r²SCAN run on rubidium yttrium tin bromide RbYSnBr₆ in P312, #149 finished: effective mass of electrons = 1.65 mₑ
LDA run on calcium pyrophosphate in C2/m, #12 finished: effective mass of electrons = 0.53 mₑ
r²SCAN run on Cu2SiSe3 in Cmc21 finished: effective mass of electrons = 0.13 mₑ
PBEsol+U+D3(BJ)-ATM run on lithium cadmium bromide Li₂CdBr₄ in P4̄2m, #111 finished: effective mass of electrons = 0.31 mₑ
r²SCAN run on MgPb₃S₂Se₂ in R3m, #160 finished: effective mass of electrons = 0.27 mₑ
TASK run on ordered Mg₀.₁₂₅Hg₀.₂₅Zn₀.₆₂₅Te in P3m1, #156 finished: effective mass of electrons = 0.13 mₑ
HSE06+D3(BJ) run on strontium gallium hydride SrGa₂H₆ in R3m, #160 finished: effective mass of electrons = 0.52 mₑ
HISS run on RbYSTe in R3m, #160 finished: effective mass of electrons = 0.50 mₑ
GGA-PBEsol run on ScAlPAs in Cm, #8 finished: effective mass of electrons = 1.45 mₑ
optPBE-vdW run on Sr₄N₂HCl in R3̄m, #166 finished: effective mass of electrons = 0.84 mₑ
r²SCAN run on sodium strontium tin bromide Na₂SrSnBr₆ in R3, #146 finished: effective mass of electrons = 1.26 mₑ
vdW-DF-cx run on ZrP₂O₆F₂ in P3̄m1, #164 finished: effective mass of electrons = 0.97 mₑ
GGA-PBEsol run on CsLuRuH6 in F-43m finished: effective mass of electrons = 1.25 mₑ
HISS run on Pb2CdSSe2 in Imm2 (remark: doubtful) finished: effective mass of electrons = 0.23 mₑ
GGA-PBEsol run on CsK2Br3 in P-3m1 finished: effective mass of electrons = 0.37 mₑ
r²SCAN run on Na3AsS4 in Pmn21 (remark: doubtful) finished: effective mass of electrons = 0.73 mₑ
TASK run on CuSc3P2Te2 in P-4m2 finished: effective mass of electrons = 1.54 mₑ
HISS run on CdB2ZrS3O3 in P1 finished: effective mass of electrons = 1.43 mₑ
optB88-vdW run on CdZnGeSe₄ in I4̄, #82 finished: effective mass of electrons = 0.12 mₑ
PBEsol+D3(BJ) run on ordered InP₀.₈As₀.₂ in Imm2, #44 (remark: doubtful: the gap is so narrow that the bands may be inverted) finished: effective mass of electrons = 0.02 mₑ
r²SCAN run on MgPb₄Te₂S₂Se in C2/m, #12 finished: effective mass of electrons = 0.22 mₑ
BEEF-vdW run on rubidium lead hydride RbPbH₂ in C2, #5 finished: effective mass of electrons = 0.36 mₑ
r²SCAN run on BaCu₂SiS₄ in I4̄2m, #121 finished: effective mass of electrons = 0.28 mₑ
HSEsol run on InAlPSb in P2221 finished: effective mass of electrons = 0.15 mₑ